DFT results

HSE06 run on Mg2ZnHgTe4 (Amm2) finished: enthalpy of formation = -0.7 eV atom⁻¹
TM run on AuCuBi2O2Se2 (No. 115) finished: enthalpy of formation = -0.7 eV atom⁻¹
HSE06 run on Ni6Al5Si (No. 65) finished: enthalpy of formation = -0.7 eV atom⁻¹
r2SCAN run on Na2InBO4 (No. 82) finished: enthalpy of formation = -2.0 eV atom⁻¹
PBEsol run on YCu3P2 (No. 164) finished: enthalpy of formation = -0.6 eV atom⁻¹
SevenNet-0 (machine-learned potential) run on MgZnPb2P4O16 (No. 12) finished: enthalpy of formation = -1.9 eV atom⁻¹
PBEsol run on V4AuAlC2 (No. 187) finished: enthalpy of formation = -0.5 eV atom⁻¹
r2SCAN+rVV10 run on CaZn3O4 (No. 8), ordered P1 structure with 46% unlike-atom pairs (remark: doubtful: it includes the strain energy of another functional's geometry) finished: enthalpy of formation = -2.0 eV atom⁻¹
r2SCAN run on MgIrRhAl (No. 216) finished: enthalpy of formation = -0.9 eV atom⁻¹
SevenNet-0 (machine-learned potential) run on Ti4IrCo (No. 123) finished: enthalpy of formation = -0.5 eV atom⁻¹
optB88-vdW run on TaMoSi2C4 (No. 156), ordered P3m1 structure with 10% unlike-atom pairs (remark: doubtful: it includes the strain energy of another functional's geometry) finished: enthalpy of formation = 0.1 eV atom⁻¹
PBEsol run on Os2Rh5Cu (No. 139) finished: enthalpy of formation = 0.2 eV atom⁻¹
WC run on CaGeH6 (No. 148) finished: enthalpy of formation = 0.0 eV atom⁻¹
HSE06 run on ZrTiSe3Te (No. 8) (remark: doubtful: it includes the strain energy of another functional's geometry) finished: enthalpy of formation = -1.3 eV atom⁻¹
SG4 run on CuPtI6 (C2/m) (remark: doubtful: it includes the strain energy of another functional's geometry) finished: enthalpy of formation = -0.2 eV atom⁻¹
PET-OMat-S (machine-learned potential) run on CuBr2 (No. 12) (remark: doubtful: it includes the strain energy of another functional's geometry) finished: enthalpy of formation = -0.4 eV atom⁻¹; vs measured: formation enthalpy = -34 kcal/mol (298 K)
HSE06 run on TiMnTe8 (No. 89) (remark: doubtful: it includes the strain energy of another functional's geometry) finished: enthalpy of formation = -0.3 eV atom⁻¹
SCAN run on Ba3SiSe (Imma) (remark: doubtful: it includes the strain energy of another functional's geometry) finished: enthalpy of formation = -1.0 eV atom⁻¹
SevenNet-0 (machine-learned potential) run on In4Bi2SeS (No. 119) finished: enthalpy of formation = -0.2 eV atom⁻¹
HSE06 run on CaPbY4O8 (F-43m) finished: enthalpy of formation = -3.2 eV atom⁻¹
PBEsol run on AlIn3S4 (No. 12), ordered Cm structure with 0% unlike-atom pairs finished: enthalpy of formation = -0.6 eV atom⁻¹
N12 run on Nb4GaC2 (R-3m) (remark: doubtful: it includes the strain energy of another functional's geometry) finished: enthalpy of formation = -0.6 eV atom⁻¹
r2SCAN run on Cu2STe (No. 122) finished: enthalpy of formation = -0.2 eV atom⁻¹
RPA@r2SCAN run on YIn2AlN4 (I4/mmm) finished: enthalpy of formation = -0.7 eV atom⁻¹
r2SCAN run on Rh2In3 (No. 164) finished: enthalpy of formation = -0.5 eV atom⁻¹
r2SCAN run on GaSc2B2P4N (No. 44) finished: enthalpy of formation = -0.7 eV atom⁻¹
HSE06 run on TaCoNiAl5 (No. 25) finished: enthalpy of formation = -0.3 eV atom⁻¹
LAK run on Ba3SrSn2O8 (No. 38) (remark: doubtful: it includes the strain energy of another functional's geometry) finished: enthalpy of formation = -2.7 eV atom⁻¹
vdW-DF-cx run on Fe3CoSi4 (No. 146) (remark: doubtful: it includes the strain energy of another functional's geometry) finished: enthalpy of formation = -0.6 eV atom⁻¹
PBEsol run on BaCa4Bi2O2 (No. 25) finished: enthalpy of formation = -1.8 eV atom⁻¹
r2SCAN+D3(BJ) run on SnZr2Se3Te2S (Cm) finished: enthalpy of formation = -1.0 eV atom⁻¹
PBEsol run on UCuGa (No. 189) finished: enthalpy of formation = 0.1 eV atom⁻¹